r2SCAN+rVV10 shifted to the HSE06 gap predicts that Cl6 Cs1 Na1 Pt1 [P312] has an onset of direct absorption at 1 per μm of 3.68 eV, a theoretical onset above band gap of 0.03 eV, an onset of direct absorption at 10 per μm of 4.45 eV, a direct absorption at 589 nm of 0.00 per μm and an efficiency of an ideal solar cell 0.5 μm thick by direct absorption of 0.6 %.